r2SCAN run on V_O with 2 added F near the a-HfO2/a-SiO2 interface, 0.3 Å into the a-HfO2 from interface 1 (remark: one site in one model; a lower structure may be missing; not checked against measurements) finished: EB (bound if positive) relative to 2 separate interstitial F atoms at 4.8 Å in a-SiO2, for EF = E_VBM(a-HfO2) = 5.64 eV